## α-cristobalite SiO$_2$ cut along the (101) plane and hydroxylated to 4.9 Q³ Si–OH groups per nm², etch step (*O)SiF3 + CH3F(g) → *OCH3 + SiF4(g) (CH3F breaking the last Si-O back bond; once the site has reacted with 2 HF), 1.63 nm² cell
r²SCAN+rVV10 results
remark: the saddle covers only a later part of the step
Si-F distance at the transition state (a bond that the reaction forms): 1.70 Å
O-C distance at the transition state (a bond that the reaction forms): 2.28 Å
F-C distance at the transition state (a bond that the reaction breaks): 2.18 Å
Si-O distance at the transition state (a bond that the reaction breaks): 1.83 Å
lower bound on the transition state's imaginary frequency: 415 cm-1

## Si(110), with one H on each top Si atom, etch step (*Si)(*SiH)2SiBr + HF(g) → (*Si)(*SiH)SiBrF + *SiH2 (HF breaking the Si-Si chain bond), 1.25 nm² cell
r²SCAN+rVV10 results
Si-F distance at the transition state (a bond that the reaction forms): 1.94 Å
Si-H distance at the transition state (a bond that the reaction forms): 1.67 Å
F-H distance at the transition state (a bond that the reaction breaks): 1.32 Å
Si-Si distance at the transition state (a bond that the reaction breaks): 2.65 Å
lower bound on the transition state's imaginary frequency: 842 cm-1

## amorphous Si3N4 with 4.3 NH2 and 4.3 NH per nm², etch step (*N)3Si(NH2) + HF(g) → (*N)2SiF(NH2) + *NH (HF breaking the Si-N back bond, with a neighbouring group of the surface as the proton's relay), at the Si that starts bonded to N at 1.72, N at 1.75, N at 1.77 and N at 1.77 Å, whose 1.77 Å bond breaks, 1.16 nm² cell
r²SCAN+rVV10 results
remark: one patch of a glass that a learned potential made; one site of one small amorphous model; the saddle covers only a later part of the step; the surface is metastable, as it has a lower form
Si-F distance at the transition state (a bond that the reaction forms): 1.61 Å
N-H distance at the transition state (a bond that the reaction forms, shorter of two): 1.02 Å
N-H distance at the transition state (a bond that the reaction forms, longer of two): 1.43 Å
F-H distance at the transition state (a bond that the reaction breaks): 3.85 Å
N-H distance at the transition state (a bond that the reaction breaks): 1.27 Å
Si-N distance at the transition state (a bond that the reaction breaks): 2.92 Å